With r²SCAN, we obtain for Y2ScIrGa3SnGe (space group Pm) a mean bond length at the Ge site for 9-fold coordination of 2.889 angstrom and a mean bond length at the Sn site for 9-fold coordination of 2.973 angstrom. Calculations on Hf2TiGe2 (space group C2/m) with r²SCAN yield a mean bond length at the Ge site for 9-fold coordination of 2.764 angstrom.